Calculated properties

Crystal  Symmetry  System  Functional  Remark  Highest-frequency Γ mode without LO–TO splitting [cm^-1]
orthorhombic SnCuNiPd  Pmmm, No. 47  +2.4% shear deformation between [001] and [010]  HSE  without LO-TO splitting  224
Hf4Si2CO  P-3m1  -  SOGGA  without LO-TO splitting  628
Ba5Sn  P4/mmm  -  PET-OMat-S (machine-learned potential)  without LO-TO splitting  89
urea phase IV (CH$_{4}$N$_{2}$O)  -  external pressure of 1 GPa  HSE06+D3(BJ)  doubtful: it relaxed to a cell whose proportions differ from the given one's by over 8%; without LO-TO splitting  3651
orthorhombic In$_{3}$Ti$_{5}$  Cmmm, No. 65  -  PET-OMAD-S (machine-learned potential)  without LO-TO splitting  257
tetragonal Li$_{5}$ZrSc$_{4}$  P4/mmm, No. 123  -  GGA-PBEsol  without LO-TO splitting  383
tetragonal CoFeTi$_{2}$  P4/mmm, No. 123  -  SevenNet-l3i5 (machine-learned potential)  without LO-TO splitting  258
orthorhombic FeMn$_{5}$  Cmmm, No. 65  -  GGA-PBEsol  doubtful; without LO-TO splitting  301
orthorhombic Ru$_{2}$CdP  Cmcm, No. 63  -  MACE-MPA-0 (machine-learned potential)  doubtful: it relaxed to a cell whose proportions differ from the given one's by over 8%; without LO-TO splitting  468
trigonal NaKPH  P3m1, No. 156  -  PET-OMat-S (machine-learned potential)  without LO-TO splitting  2150
LaGeO2Br  I4mm  -  SevenNet-l3i5+D3(BJ) (machine-learned potential)  without LO-TO splitting  428
Cd4Se2STe  I-42m  -  PET-OMat-S (machine-learned potential)  without LO-TO splitting  244
FeIr4Mg3  P4/mmm  -  GGA-PBEsol  without LO-TO splitting  379
monoclinic Sn$_{5}$GeSe$_{6}$  C2/m, No. 12  -  MACE-MPA-0 (machine-learned potential)  without LO-TO splitting  142
HgPbSeTe  R3m  -  PET-OMat-S (machine-learned potential)  without LO-TO splitting  132
monoclinic TaNO$_{2}$F$_{6}$  C2/m, No. 12  -  SevenNet-l3i5+D3(BJ) (machine-learned potential)  doubtful: it relaxed to a cell whose proportions differ from the given one's by over 8%; without LO-TO splitting  2455
tetragonal Zn$_{3}$Se$_{2}$Te  I-4m2, No. 119  -  PET-MAD-S 1.6 (machine-learned potential)  without LO-TO splitting  217
monoclinic Co$_{2}$Ti$_{3}$ZrSi$_{2}$  Pm, No. 6  -  PET-OMat-S (machine-learned potential)  without LO-TO splitting  377
MnFe3Pd  I4mm  -  PET-OMat-S (machine-learned potential)  without LO-TO splitting  263
orthorhombic WLa$_{2}$O$_{6}$  Pmn2$_{1}$, No. 31  under biaxial strain of -0.75% in the (001) plane  r²SCAN  without LO-TO splitting  892
orthorhombic In$_{2}$Au$_{5}$Pd  Pmm2, No. 25  -  MACE-MPA-0 (machine-learned potential)  without LO-TO splitting  137
tetragonal MgHg$_{2}$Te$_{3}$  I4/mmm, No. 139  -  HSE  without LO-TO splitting  152
tetragonal AlInCo$_{2}$Ir$_{2}$Hf$_{2}$  P-4m2, No. 115  -  PET-OMat-S (machine-learned potential)  without LO-TO splitting  276
Cs3TaO4  I-42m  -  MACE-MPA-0 (machine-learned potential)  without LO-TO splitting  776